r2SCAN run on K2Pt (Fm-3m) finished: net magnetic moment μ = 0.00 Bohr magnetons per atom
r2SCAN run on BeB2N2 (P6_3/mmc, no. 194) finished: computed energy band gap = 2.12 eV
r2SCAN+rVV10 run on Re3SiAs6 (Fmm2, no. 42) finished: shear modulus G = 125 GPa, elastic modulus = 306 GPa
r2SCAN linear response run on Sr3Fe2O5 (Cmmm, no. 65) finished: magnon band width W_mag (linear-response method) = 69 meV, Weiss constant θ from linear-response J_ij = -401 K, magnon velocity v_m calculated by the linear-response method = 31.4 km/s, T_N^MFA (linear response) = 497 K
r2SCAN run on Rb4RhO5 (I4, no. 79) finished: theoretical density = 4.08 g/cm^3, decomposition energy (negative if stable) = 17 meV per atom, energy of cohesion = 3.46 eV atom⁻¹
r2SCAN+U run on perovskite CaMoO3 finished: maximum local moment m_max = 1.05 Bohr magnetons, energy of the lowest non-ferromagnetic order relative to the ferromagnetic state = -39 meV per magnetic atom
r2SCAN+U run on Cs3MnO2(SeO3) (P-1) finished: formation energy from the elements = -1.63 eV atom⁻¹
HSEsol run on ordered Ba0.5Sr0.5O (P-6m2, no. 187) finished: formation energy from the elements = -2.69 eV atom⁻¹
r2SCAN run on TaWRe (Cmmm, no. 65) finished: formation energy from the elements = -0.29 eV atom⁻¹
HSEsol run on Hg2SnSe4 (I-4, no. 82) finished: formation energy from the elements = -0.36 eV atom⁻¹
r2SCAN+rVV10 run on 2H-lanthanum dibromide finished: K_0 = 21 GPa
r2SCAN run on MnAg7O2 (R-3m) finished: maximum local moment m_max = 2.91 Bohr magnetons, net magnetization = 0.00 T, abs((N_↑ − N_↓)/(N_↑ + N_↓)) at E_F = 0.0 %, energy of the lowest non-ferromagnetic order relative to the ferromagnetic state = -43 meV per magnetic atom
r2SCAN+rVV10 run on BaTl4SnPo4 (R-3m, no. 166) finished: shear modulus G = 10 GPa, elastic modulus = 27 GPa
r2SCAN+U run on MnFeRe2O8 (P1, no. 1) finished: theoretical density = 7.50 g/cm^3, decomposition energy (negative if stable) = 36 meV per atom
an optimally tuned hybrid (PBE-based) run on KBBF (KBBF) (R32, no. 155) finished: computed difference between the minimum direct gap and the fundamental gap with the optimally tuned hybrid functional = 0.00 eV, tuned fraction of short-range exact exchange = 38.4 %, Wannier function spread (tuning orbital) = 0.83 Å²
r2SCAN+rVV10 run on Ta2BBr2 (P-3m1) finished: atomic volume = 18.8 Å^3/atom
r2SCAN run on GdZnAlGe2 (P3m1, no. 156) finished: formation energy from the elements = -0.51 eV atom⁻¹
r2SCAN run on Ta4OsIr2Pd (P4/mmm, no. 123) finished: theoretical density = 18.34 g/cm^3, energy of cohesion = 7.75 eV atom⁻¹, DOS(E_F) = 0.64 per eV per atom
r2SCAN run on Ba15Ni2P2 (Immm) finished: formation energy from the elements = -0.22 eV atom⁻¹
the Bethe-Salpeter equation (on r2SCAN's bands) run on LuTaO4 (Pnna) finished: BSE binding energy of the lowest singlet exciton = 1.087 eV, energy offset ΔE of the lowest optically bright exciton from the lowest singlet state = 518 meV, splitting between the lowest singlet and the first non-dark singlet = 0.000 meV, total oscillator strength per unit volume of the lowest-energy bright exciton = 0.40 per nm³, oscillator strength f of the lowest-energy bright exciton, maximized over light polarization = 1.2 per nm³, exciton singlet–triplet splitting = 82.3 meV
r2SCAN run on ZnIn2Br4 (P42/mcm) finished: electronic contribution to the dielectric constant from r2SCAN = 4.76
r2SCAN+rVV10 run on SrHgSe2 (Pmc21) finished: formation energy from the elements = -1.30 eV atom⁻¹
PBE run on CaNiSi2 (Cmcm, no. 63) finished: atomic volume = 17.1 Å^3/atom
PBE run on Ca5Pt9B2 (R-3m, no. 166) finished: atomic volume = 17.8 Å^3/atom